First-principles data

rhombohedral Rh$_{4}$ZrSc$_{3}$ in R$\bar{3}$m was studied in DFT-r2SCAN, where its width of hyperbolic range equals 0.00 eV and its mean interband ε2 from 800 to 2500 nm equals 27.
monoclinic Sn$_{2}$Cu$_{2}$La in P2$_{1}$/m was studied in DFT-r2SCAN, where its resistivity times mean free path along worst axis equals 25.1 ×10⁻¹⁶ Ω m².
rhombohedral Zn$_{9}$Mg$_{2}$Y in R$\bar{3}$m was studied in DFT-r2SCAN, where its energy of formation equals -0.2 eV/atom.
Within DFT-r2SCAN, tetragonal In$_{3}$IrZr$_{12}$ in P4/mmm is found to have an electrons per atom (filled shells, Zr 4d) of 3.1, a band centre from the Fermi level (filled shells, Zr 4d) of -1.51 eV, an electrons per atom (filled shells, Ir 5d) of 7.9, a band centre from the Fermi level (filled shells, Ir 5d) of -3.05 eV, an electrons per atom (filled shells, In 5s) of 1.1 and a band centre from the Fermi level (filled shells, In 5s) of -6.22 eV.
tetragonal Pd$_{2}$PuLaAs$_{2}$O$_{2}$ in P4mm was studied in DFT-r2SCAN, where its electrons per atom (filled shells, As 4p) equals 3.5, its band centre from the Fermi level (filled shells, As 4p) equals -3.63 eV, its electrons per atom (filled shells, O 2p) equals 4.7 and its band centre from the Fermi level (filled shells, O 2p) equals -4.20 eV.
Cr₂Na₃S₆Sc in C2/m, No. 12 was studied in DFT-r2SCAN, where its mean electron mass equals 4.90 m_e.
triclinic C$_{10}$H$_{18}$O$_{4}$Pb in P$\bar{1}$ was studied in r2SCAN+rVV10, where its electron mass within layers equals 2.1 m_e, its electron density of states mass equals 2.7 m_e, its effective density of conduction states at 300 K equals 1.1e+20 per cm³, its distance to the next conduction band equals 0.21 eV, its hole mass equals 3.3 m_e and its hole mass within layers equals 2.2 m_e.
Within r2SCAN+rVV10, triclinic C$_{11}$H$_{11}$BrS$_{3}$Si in P$\bar{1}$ is found to have a distance to the next valence band of 0.00 eV.